Calculated properties

Titanium in an interstitial position in beta-N4Si3 (charge +2, spin 1, about S6 symmetry, nucleus: Si with 4 N at 1.72 to 1.75 Å, 4.54 Å from the atom with the most spin, mean of 6 alike) was studied in r2SCAN on HSE06 geometries, where its ∫(ρ↑ − ρ↓) dV over the atom's Voronoi cell equals 0.001 electrons.

A substitutional zinc impurity neighboring a substitutional carbon impurity in Si (charge -1, spin 1/2, about Cs symmetry, nucleus: Si with 3 Si at 2.33 to 2.37 Å and 1 Zn at 2.51 Å, with the most spin, mean of 2 alike) was studied in r2SCAN on HSE06 geometries, where its ∫(ρ↑ − ρ↓) dV over the atom's Voronoi cell equals 0.184 electrons.

Phosphorus at the carbon position neighboring nitrogen at the carbon position in 4H-CSi (space group #186) (4H polytype, charge +1, spin 1/2, on the hexagonal site of C and the hexagonal site of C, about C1 symmetry, nucleus: P with 4 Si at 2.15 to 2.20 Å, part of the defect, 2.2 Å from the atom with the most spin) was studied in DD-PBE0 on HSE06 geometries (remark: sensitive to the k-mesh), where its ∫(ρ↑ − ρ↓) dV over the atom's Voronoi cell equals 0.015 electrons.

Nitrogen at the oxygen position in m-HfO2 (charge 0, spin 1/2, on the O site with 3 Hf at a mean 2.08 Å, about C1 symmetry, nucleus: Hf with 6 O at 2.03 to 2.25 Å and 1 N at 2.18 Å, 2.18 Å from the atom with the most spin) was studied in HSE06 (remark: this charge is never the stable one), where its ∫(ρ↑ − ρ↓) dV over the atom's Voronoi cell equals -0.005 electrons, its net s-electron spin within the atom's projector augmented-wave sphere equals -0.001 electrons, its atomic p spin population ρp (PAW sphere) equals -0.001 electrons and its d-orbital spin population in the atom's PAW sphere equals -0.008 electrons.